ωB97M-V/SMD//B3LYP-D4 predicts that the fifth intermediate in the aqueous cleavage of the Si-N bond of Si(NHSiH3)F2-NHSiH3 (a cluster model of silicon nitride) by HF with H3O⁺ (3 further explicit waters, etchant at 1 mol/L, its parts already together, associative path; at this point: adduct) has a Wiberg bond index (WBI) for the Si-N bond to the departing group of 0.46, an IAO charge on the central Si atom of 1.91 e, a q_IAO(leaving N) of -0.93 e and a Wiberg index of the Si–O bond just formed of 0.54. ωB97M-V/SMD//B3LYP-D4 predicts that the first intermediate in the aqueous cleavage of the Si-N bond of Si(NHSiH3)2F-NHSiH3 (a cluster model of silicon nitride) by water (helped by F⁻) (3 further explicit waters, etchant at 1 mol/L, associative path; at this point: adduct) has a Wiberg bond index (WBI) for the Si-N bond to the departing group of 0.70, an IAO charge on the central Si atom of 1.76 e, a q_IAO(leaving N) of -1.16 e and a Wiberg index of the Si–O bond just formed of 0.48.